First-principles data

According to RPBE on r²SCAN geometries, In at an Ti site in a-TiSi (mean across local environments, one per site) (remark: not checked against measurements; a learned potential made the glass; only 2 sites gave a value; sites were chosen for an easy hop of the host's atom) has an E_m into a neighbouring V_Ti of 0.23 eV and a difference in vacancy-mediated diffusion activation energy from Ti self-diffusion, taken as barrier difference less vacancy binding energy of -0.67 eV.
According to r2SCAN, Li at an Ti site in a-TiB2 (mean across local environments, one per site) (remark: not checked against measurements; a learned potential made the glass; other atoms move most in some hops; some hops end in hardly any well; sites were chosen for an easy hop of the host's atom) has an E_m into a neighbouring V_Ti of 0.58 eV and a difference in vacancy-mediated diffusion activation energy from Ti self-diffusion, taken as barrier difference less vacancy binding energy of -1.14 eV.
At the RPBE on r²SCAN geometries level, Au at an Ti site in a-Ti38B25N37 (mean across local environments, one per site) (remark: not checked against measurements; a learned potential made the glass; only 2 sites gave a value; sites were chosen for an easy hop of the host's atom) shows an E_m into a neighbouring V_Ti of 0.68 eV.
At the r2SCAN level, Pd at an Ti site in a-Ti38B25N37 (mean across local environments, one per site) (remark: not checked against measurements; a learned potential made the glass; sites were chosen for an easy hop of the host's atom) shows an E_m into a neighbouring V_Ti of 0.64 eV.